Calculated properties

Cu₇N₁₆P₈Sr [I-4, No. 82]
functional: B3LYP
net magnetic moment μ: 0.00 μ_B/atom

CaLaFeSnO6 [Pc]
functional: DFT-r2SCAN
net magnetic moment μ: 0.00 μ_B/atom

BiTa3Nb8O28F4 [Cmmm]
functional: DFT-HSE06
net magnetic moment μ: 0.00 μ_B/atom

Al₂Cu₂STe₃ [C2, No. 5]
functional: r²SCAN+rVV10
net magnetic moment μ: 0.00 μ_B/atom